DFT results

hydroxylated monoclinic HfO2(-111), with 2.3 terminal OH and 2.3 bridging OH per nm², C atom (in C16H40N4Ta; bonded to 2 H, N and C; one of 6 alike) of reacted Ta(NtBu)(NEt2)3 (turned into C16H40N4Ta (with H from the slab, on O)), coverage 0.57 per nm² | PBEsol ΔSCF on r2SCAN+rVV10 geometries (remark: not checked against measurements; other products may be lower) | core-level C 1s binding-energy shift (relative to C bonded to 2 H, N and C in gaseous Ta(NtBu)(NEt2)3, a mean over 6 such atoms): -0.51 eV
bare β-Si3N4 (0001) surface, C atom (in C8H12Pt; bonded to 3 H and Pt; C-Pt 2.00 Å) of reacted Pt(MeCp)Me3 (split into C9H15Pt (on N and Si) and H (on N)), 0.67 nm⁻² coverage | PBEsol ΔSCF on r2SCAN+rVV10 geometries (remark: not checked against measurements; the surface is metastable, as it has a lower form; other products may be lower) | core-level C 1s binding-energy shift (relative to C bonded to 3 H and Pt in gaseous Pt(MeCp)Me3): 1.05 eV